Computed values

We ran r²SCAN with semicore states on an O atom (bonded to 1 In and 2 Ga at 1.84 to 2.12 Å) in amorphous InGaZnO4 (cooled at 270 K/ps) (defect-free, quenched sample 3) (remark: such values missed their lab check; a learned potential made the glass) and found that its ¹⁷O quadrupole coupling constant (C_Q) is 5.13 MHz. We ran hybrid DFT (HSE06) on a substitutional Cu atom in Ge (ground-state structure at each charge state q) (remark: the spin is unsure; a charge isn't stable at this strain) and found that its Ev-referenced 0/-1 charge-state transition energy at -2% biaxial strain in the (001) plane, most favourable orientation is -0.103 eV and its Ev-referenced 0/-1 charge-state transition energy at +2% biaxial strain in the (001) plane, most favourable orientation is -0.229 eV. We ran transition-state theory on r²SCAN+rVV10 on the reaction N-H* + MoO2Cl2 → N-MoO2Cl* + HCl at a full inhibitor layer of acetic acid (bound by AcOH + NH2* → C2H3O2* + NH3; 4.3 per nm²) on a-Si₃N₄ with an areal density of 4.3 per nm² for NH₂ and 4.3 per nm² for NH (at a gas pressure of 10 Pa, in a 1.16 nm² simulation cell) (remark: not checked against measurements; its edge-sharing tetrahedra may be unusually reactive; one patch of a glass that a learned potential made; the slab has a lower form; with estimated vibrations) and found that its Arrhenius activation energy referenced to the adsorbed state at 400 °C is 1.48 eV, its log10 of the frequency factor for reaction of the adsorbed molecule in s⁻¹ at 400 °C is 13.2, its log10 of the forward rate constant from the adsorbed state (s⁻¹) at 400 °C is 2.2, its log10 of the rate constant of the reverse reaction in s⁻¹ at 400 °C is 7.5, its Arrhenius activation energy for desorption of the gaseous product at 400 °C is 0.35 eV and its log10 of the pre-exponential factor for product desorption in s⁻¹ at 400 °C is 15.0. We ran DFT (r2SCAN) on Be incorporated on the In sublattice complexed with a H interstitial defect in InP (indium phosphide) (charge 0, C3v symmetry, local vibrational mode: the 3rd highest of 7 found about its light atoms, a bend or wag of H across its bond to P, 2-fold degenerate) (remark: further local modes may be missing) and found that its fraction of the mode's kinetic energy localized on the defect's H atom is 0.80, its kinetic energy fraction of the mode localized on a P neighbor at 1.42 Å from the defect H is 0.09 and its fraction of the mode's kinetic energy localized on the defect's Be atom is 0.07. We ran ωB97M-V without VV10//ωB97X-D3(BJ) on gaseous IrMeF3 (name: trifluoro(methyl)iridium) (remark: a ground state's spin is unsure) and found that its μ is 3.30 D. We ran rev-vdW-DF2 on the reaction SiH2Br* → SiHBr* + H* on Si-terminated Mo3Si(110) and found that its r(Si···H) of the scissile bond in the transition structure is 2.05 Å, its ν_imag of the transition state (magnitude, slab frozen) is 441 cm⁻¹, its q_Bader(ads) at the TS is -0.40 e and its ZPE(TS) − ZPE(reactant state) is -0.07 eV. We ran LAK on r²SCAN geometries on an In atom (neighbours O at 2.06, 2.06, 2.07, 2.23 and 2.38 Å; nearest metal Ga at 3.05 Å; 3.43 Å from the defect) at an O vacancy (charge +1; the missing O was bonded to 1 In, 1 Ga and 1 Zn; nearest metals Ga at 1.7 Å, Zn at 2.0 Å, In at 2.5 Å, Ga at 3.1 Å and In at 3.4 Å) in amorphous oxide with a metal composition of In:Ga:Zn = 1:3:2 (remark: a learned potential made the glass; this form is never the stable one in HSE06) and found that its local s spin magnetization inside the PAW sphere is -0.001 electrons, its p spin population ρp inside the atom's PAW sphere is -0.003 electrons and its d contribution to the atomic spin moment inside the PAW sphere is 0.000 electrons. When a vacancy on the B sublattice complexed with a H interstitial defect in h-BN [P6₃/mmc] (at the measured lattice, charge -1, spin 1/2, about C2v symmetry, nucleus: N with 3 B at 1.44 to 1.48 Å, 2.46 Å from the atom with the most spin, mean of 2 alike) is calculated with DD-PBE0 on HSE06 geometries, the ¹⁴N Fermi contact hyperfine constant is 8.08 MHz, the ¹⁴N dipolar HFCC A_dip (A∥ = A_iso + 2A_dip) is 1.44 MHz, the e²Qq/h (¹⁴N) is -0.16 MHz and the N↑ − N↓ in the atom's Voronoi cell is 0.022 electrons. When the reaction Ru(tmm)(CO)3 → C7H5O3Ru* + H* (by C-H scission; Ru(tmm)(CO)3 = tricarbonyl(trimethylenemethane)ruthenium) on clean tungsten (110) surface (1.13 nm² periodic slab model) is calculated with rev-vdW-DF2//r²SCAN+rVV10 (remark: r2SCAN+rVV10 missed its lab check on barriers), the ETS − E(separated reactants) is -5.00 eV. We ran r²SCAN+rVV10 on polar orthorhombic (Pca21) HfO2 with Al on 6.25% of the cation sites and compensating vacancies on 1.56% of the O sites ((111) film at -2% biaxial strain, one quasi-random Hf30Al2O63 cell, single domain, axis 1 the long one and 3 along the polarization as counted from fluorite) (remark: not checked against measurements; the polar phase is strongly distorted) and found that its stiffness matrix element C44 is 46 GPa, its stiffness matrix element C55 is 60 GPa and its stiffness matrix element C66 is 64 GPa. We ran PBEsol + Boltzmann transport on fcc Cu(100) under a thin melt-quenched SiO2 layer deposited with about 4 extra O atoms per nm² (layer atom density 42 per nm², sample mean (N = 2), simulation cell area 102 Å²) (remark: the same calculation in r2SCAN missed its lab check; a learned potential made the layer) and found that its non-specularity 1 − p of electron scattering (0 if specular) is 0.469 and its surface-scattering contribution to the resistivity–thickness product per surface, thick-film limit is 5.38 μΩ cm nm. We ran detailed balance with unit sticking on rev-vdW-DF2 on H₂ adspecies on the Si termination of tetragonal WSi₂(112) (remark: this method missed its lab check on binding energies) and found that its log10(k_des/s⁻¹) at 200 °C is 11.3, its log10(k_des/s⁻¹) at 300 °C is 11.2 and its log10(k_des/s⁻¹) at 400 °C is 11.2. We ran CCSD(T)//ωB97X-D3(BJ) on the gas-phase DEA channel BCl₂(OSiH₃) + e⁻ → BCl₂⁻ + SiH₃O (remark: not checked against measurements) and found that its Eth (thermochemical, 0 K) is 5.02 eV. We ran RPBE//rev-vdW-DF2 on the surface reaction SiClI₂* → SiClI* + I* on the Ni-terminated δ-Ni₂Si(100) surface (axes b < a < c) (remark: not checked against measurements; a bond is so stretched that an adsorbate may be little more than its pieces; an adsorbate has partly split) and found that its ΔE_rxn (species adsorbed separately) is -0.64 eV. We ran scalar-relativistic Hartree-Fock on the gallium–lutetium neutral-atom pair in isolation (lowest-energy electronic solution found, vs. two non-interacting atoms) (remark: not checked against measurements) and found that its energy relative to the separated atoms at R = 0.35 Å is 7761.0 eV, its energy relative to the separated atoms at R = 0.4 Å is 5216.2 eV, its energy relative to the separated atoms at R = 0.45 Å is 3641.2 eV, its energy relative to the separated atoms at R = 0.5 Å is 2612.1 eV, its energy relative to the separated atoms at R = 0.6 Å is 1403.1 eV and its energy relative to the separated atoms at R = 0.7 Å is 765.0 eV. We ran ωB97M-V/SMD//B3LYP-D4 on cleavage of the Si–C bond in Si(OSiH₃)₂(OH)-CH₃, a molecular model of low-k organosilicate glass, by aqueous HF (with 3 extra explicit water molecules and 1 M etchant, via an associative route) (remark: this method missed its lab check) and found that its contribution of the gas-phase electronic energy to Δ‡G at T = 25 °C is 104.5 kJ/mol, its solvation part of ΔG_act (continuum model, T = 25 °C) is 0.0 kJ/mol, its zero-point energy contribution to the Gibbs free energy of activation at 25 °C is 7.1 kJ/mol, its thermal enthalpy correction to ΔG‡ (excluding ZPE) at 25 °C is -4.4 kJ/mol and its −TΔ‡S (25 °C) is 64.6 kJ/mol.